Simulation summary

Hg2Mg3S2Te3 in Imm2, orthorhombic by DFT-PBEsol => computed smallest direct gap 0.377 eV
AgSn2 in C2/m, monoclinic by DFT-PBEsol => electron-phonon mass enhancement parameter λ 0.861, electron MFP at 300 K 5.923 nm